{"compound": "Hf impurity at the Σ5 (310)[001] symmetric tilt grain boundary in face-centered cubic Cu", "system": "on the most open Cu site of the GB, 1 solute/0.81 nm²", "method": "r²SCAN", "remark": "this method missed its lab check", "segregation energy from a substitutional site in bulk Cu (negative if bound) [eV]": -1.52}
{"compound": "Au_Ti substitutional defect in amorphous TiN", "system": "mean of the per-site values", "method": "RPBE on r²SCAN geometries", "remark": "not checked against measurements; a learned potential made the glass; other atoms move most in some hops; some hops don't start from their lowest state; sites were chosen for an easy hop of the host's atom", "barrier to hop into a neighbouring Ti vacancy [eV]": 0.14}
{"compound": "interstitial H in the subsurface of Sc-terminated ScSi(010)", "system": "axes c < a < b, 1.7 H atoms/nm², most stable site up to 2.15 Å deep", "method": "rev-vdW-DF2", "remark": "this method missed its lab check on pure metals", "absorption energy (H taken from gaseous ½ H2, negative if exothermic) [eV]": 0.41, "energy relative to H on the surface [eV]": 0.74}
{"compound": "low-density amorphous InGaZnO₄ (4.75 g/cm³)", "system": "In atom (with a share of the trapped electrons; neighbours O at 2.09, 2.11, 2.22 and 2.33 Å; nearest metal In at 2.86 Å; 2.14 Å from the defect) at an O vacancy (charge 0; the missing O was bonded to 3 In; nearest metals In at 1.9 Å, In at 2.1 Å, In at 2.4 Å, Ga at 3.3 Å and Ga at 3.6 Å)", "method": "r²SCAN", "remark": "a learned potential made the glass", "gain of s electrons in the atom's sphere (relative to the same atom without the defect)": 0.09}